Calculated properties

compound, case, method, remark, result
clean (111) surface of palladium, "etch step CF4(g) → CF3 (on 1 Pd) + F (on 3 Pd) (CF4 breaking its C-F bond), 1.05 nm² cell", r²SCAN+rVV10, r2SCAN+rVV10's magnetism here may be an artefact, zero-point correction to the activation barrier (from the adsorbed state) -0.11 eV; zero-point correction to the transition-state energy (relative to the separated reactants) -0.10 eV; zero-point correction to the adsorption energy before reaction 0.01 eV; zero-point correction to the reaction energy (from the separated reactants to the product) -0.07 eV
(100) HfF4, "ligand transfer F* + Si(CH3)4 → CH3* + SiF(CH3)3, which hands CH3 to a top Hf atom (originally bonded to 6 F), 1.52 nm² cell", r²SCAN+rVV10, -, zero-point correction to the activation barrier (from the adsorbed state) -0.01 eV; zero-point correction to the transition-state energy (relative to the separated reactants) 0.00 eV; zero-point correction to the adsorption energy before reaction 0.01 eV; zero-point correction to the reaction energy (from the separated reactants to the separated products) -0.05 eV
"hydroxylated monoclinic HfO2(-111), with 2.3 terminal OH and 2.3 bridging OH per nm²", "reaction O-H* + AlMe2(OiPr) → O-AlMe(OiPr)* + CH4 (first ligand exchange), 1.31 nm² cell", r²SCAN+rVV10, -, zero-point correction to the activation barrier (from the adsorbed state) -0.12 eV; zero-point correction to the transition-state energy (relative to the separated reactants) -0.04 eV; zero-point correction to the adsorption energy before reaction 0.08 eV; zero-point correction to the reaction energy (from the separated reactants to the separated products) 0.03 eV
pristine Rh(111) surface, "reaction RuCp2 → Ru(C5H5)* + C5H5* (dissociative adsorption), 0.99 nm² cell", r²SCAN+rVV10, crowded by its periodic images; r2SCAN+rVV10's magnetism here may be an artefact; the saddle covers only a later part of the step; the saddle may be that of another motion, zero-point correction to the activation barrier (from the start of the path) -0.02 eV; zero-point correction to the transition-state energy (relative to the separated reactants) -0.12 eV
α-cristobalite SiO2(101) with 4.9 single silanols per nm², "etch step (*O)3Si(OCH3) + H2O(g) → (*O)3Si(OH) + CH3OH(g) (H2O replacing OCH3), 1.63 nm² cell", r²SCAN+rVV10, -, zero-point correction to the activation barrier (from the adsorbed state) -0.08 eV; zero-point correction to the transition-state energy (relative to the separated reactants) 0.04 eV; zero-point correction to the adsorption energy before reaction 0.12 eV; zero-point correction to the reaction energy (from the separated reactants to the separated products) 0.05 eV
clean silicon (001) surface with a 2×1 reconstruction, "reaction C2H4(g) → C2H4* (addition to dangling bonds; one C atom bonds to each site) at the two atoms of one dimer (bare Si and bare Si), 2.36 nm² cell", r²SCAN+rVV10, -, zero-point correction to the activation barrier (from the adsorbed state) -0.01 eV; zero-point correction to the transition-state energy (relative to the separated reactants) 0.06 eV; zero-point correction to the adsorption energy before reaction 0.07 eV; zero-point correction to the reaction energy (from the separated reactants to the product) 0.10 eV
otherwise H-covered 4H-SiC(000-1), "reaction BH2* → BH* + H* (decomposition of an adsorbed fragment; the group's H moves to a surface C atom that is two bonds from its site) at two neighbouring top atoms (C-BH2 and bare C), 0.98 nm² cell", r²SCAN+rVV10, -, zero-point correction to the activation barrier -0.12 eV; zero-point correction to the reaction energy 0.00 eV
β-ZrF4(100), "ligand transfer F* + Hhfac → hfac* + HF, which hands hfac to a top Zr atom (originally bonded to 6 F), 1.54 nm² cell", r²SCAN+rVV10, -, zero-point correction to the activation barrier (from the adsorbed state) -0.09 eV; zero-point correction to the transition-state energy (relative to the separated reactants) -0.07 eV; zero-point correction to the adsorption energy before reaction 0.02 eV; zero-point correction to the reaction energy (from the separated reactants to the separated products) -0.09 eV
β-Si3N4(0001) with 6.0 NH2 and 6.0 NH per nm², "reaction N-SiH2I* + NH3 → N-SiH2(NH2)* + HI (co-reactant's ligand exchange; following N-H* + SiH2I2 → N-SiH2I* + HI; the grafted Si is bonded to one NH of the surface), 1.50 nm² cell", r²SCAN+rVV10, -, zero-point correction to the activation barrier (from the adsorbed state) 0.04 eV; zero-point correction to the transition-state energy (relative to the separated reactants) 0.10 eV; zero-point correction to the adsorption energy before reaction 0.07 eV; zero-point correction to the reaction energy (from the separated reactants to the separated products) -0.09 eV
clean Cu2O(111) surface, "ligand transfer O* + SOCl2 → O-SOCl* + Cl*, which hands Cl to a top Cu atom (originally bonded to 1 O), 1.24 nm² cell", r²SCAN+rVV10, its electronic state is in doubt; the path was followed in a higher electronic state; the saddle covers only a later part of the step; the saddle may be that of another motion, zero-point correction to the activation barrier (from the start of the path) -0.02 eV
Ge(100)-(2×1):Cl with one Cl on each dimer atom, "etch step (*Ge)GeCl3 → *GeCl + GeCl2(g) (GeCl2 leaving; once the site has reacted with 2 Cl2), 1.28 nm² cell", r²SCAN+rVV10, includes the strain of a crowded layer, zero-point correction to the activation barrier -0.02 eV; zero-point correction to the reaction energy (to the separated products) -0.04 eV
otherwise clean GaAs(111)A-2×2, "reaction AsH3(g) + CH3* → AsH2* + CH4(g) (exchange with a surface group; the molecule's H atom bonds to the surface group's C atom, and the rest of the molecule stays on the surface) at a surface Ga atom, a neighbouring As bears H, 1.66 nm² cell", r²SCAN+rVV10, -, zero-point correction to the activation barrier (from the adsorbed state) -0.07 eV; zero-point correction to the transition-state energy (relative to the separated reactants) -0.02 eV; zero-point correction to the adsorption energy before reaction 0.05 eV; zero-point correction to the reaction energy (from the separated reactants to the separated products) 0.07 eV
pristine Pt(111) surface, "reaction Ru(dmbd)(CO)3 → C9H9O3Ru* + H* (dissociative adsorption; dmbd = 2,3-dimethylbutadiene), 1.07 nm² cell", r²SCAN+rVV10, its electronic state is in doubt, zero-point correction to the activation barrier (from the adsorbed state) -0.18 eV; zero-point correction to the transition-state energy (relative to the separated reactants) -0.19 eV; zero-point correction to the adsorption energy before reaction 0.00 eV; zero-point correction to the reaction energy (from the separated reactants to the product) -0.16 eV
clean Si(001)-2×1, "reaction Ge (second layer) + Si (top layer) → Ge (top layer) + Si (second layer) (direct exchange between the top two layers; the two bonded atoms swap places directly, with no adatom or vacancy to help), 2.36 nm² cell", r²SCAN+rVV10, a bare dimer is flat rather than buckled in some state, zero-point correction to the activation barrier -0.03 eV; zero-point correction to the reaction energy 0.00 eV
bare Ir(111), "reaction Co(C5H5)(CO)* → Co(C5H5)* + CO* (further dissociation; following CoCp(CO)2 → Co(C5H5)(CO)* + CO*; the grafted Co is bonded to three Ir of the surface), 1.02 nm² cell", r²SCAN+rVV10, a structure isn't fully relaxed; other bonds change too; the saddle may be that of another motion, zero-point correction to the activation barrier (from the start of the path) 0.00 eV
"clean Ge0.875Sn0.125(001)-2×1, strained to the lattice of Ge (−1.9%)", "reaction AsH3(g) → AsH2* + H* (dissociative adsorption) at the two atoms of one dimer (bare Ge and bare Ge), 2.56 nm² cell", r²SCAN+rVV10, one random arrangement of the alloy, zero-point correction to the activation barrier (from the adsorbed state) -0.09 eV; zero-point correction to the transition-state energy (relative to the separated reactants) -0.03 eV; zero-point correction to the adsorption energy before reaction 0.06 eV; zero-point correction to the reaction energy (from the separated reactants to the product) 0.04 eV
clean Ge(001)-2×1, "reaction BH3(g) → BH2* + H* (dissociative adsorption; BH2 goes to the Sn atom and H to the Ge atom) at the two atoms of one dimer (bare Ge and bare Sn), 2.56 nm² cell", r²SCAN+rVV10, the adsorbed state is at another site, zero-point correction to the activation barrier (from the adsorbed state) -0.05 eV; zero-point correction to the adsorption energy before reaction 0.08 eV
Cu(111) with 1.1 Cl per nm² on its terrace, "etch step *Cu + *Cl → CuCl(g) (the Cu is an adatom, and takes Cl from the terrace), 0.88 nm² cell", r²SCAN+rVV10, -, zero-point correction to the activation barrier -0.01 eV; zero-point correction to the reaction energy (to the separated products) -0.03 eV
"hydroxylated α-Al2O3 substrate, (0001) face, bridging OH site density 15.3 nm⁻²", "reaction O-H* + Si2Cl6 → O-Si(SiCl3)Cl2* + HCl (first ligand exchange; SiCl3 = trichlorosilyl), 1.37 nm² cell", r²SCAN+rVV10, a more strongly bound state lies off this path, zero-point correction to the activation barrier (from the adsorbed state) -0.03 eV
clean (-111) facet of m-ZrO2, "etch step CCl4(g) → CCl3 (near the surface, with no covalent bond to it) + Cl (on 1 Zr), where the CCl3 is held as a cation (CCl4 breaking its C-Cl bond), 1.33 nm² cell", r²SCAN+rVV10, -, zero-point correction to the activation barrier (from the adsorbed state) -0.01 eV; zero-point correction to the transition-state energy (relative to the separated reactants) 0.01 eV; zero-point correction to the adsorption energy before reaction 0.02 eV; zero-point correction to the reaction energy (from the separated reactants to the product) 0.02 eV
amorphous InGaZnO4 with 6.9 OH per nm², "reaction O-Ti(OiPr)3* + H2O → O-Ti(OH)(OiPr)2* + iPrOH (co-reactant's ligand exchange; following O-H* + Ti(OiPr)4 → O-Ti(OiPr)3* + iPrOH; the grafted Ti is bonded to one O and one OH of the surface), 1.16 nm² cell", r²SCAN+rVV10, one patch of a glass that a learned potential made, zero-point correction to the activation barrier (from the adsorbed state) -0.11 eV; zero-point correction to the transition-state energy (relative to the separated reactants) 0.00 eV; zero-point correction to the adsorption energy before reaction 0.11 eV; zero-point correction to the reaction energy (from the separated reactants to the separated products) 0.05 eV
Nb(110) with a terrace Br density of 3.3 per nm², "etch step *NbBr2 + *Br → NbBr3(g) (the Nb is an adatom, and takes Br from the terrace), 1.23 nm² cell", r²SCAN+rVV10, -, zero-point correction to the activation barrier -0.02 eV
Co(0001) with a terrace I density of 1.2 per nm², "etch step *Co + *I → CoI(g) (the Co is an adatom, and takes I from the terrace), 0.84 nm² cell", r²SCAN+rVV10, -, zero-point correction to the activation barrier -0.01 eV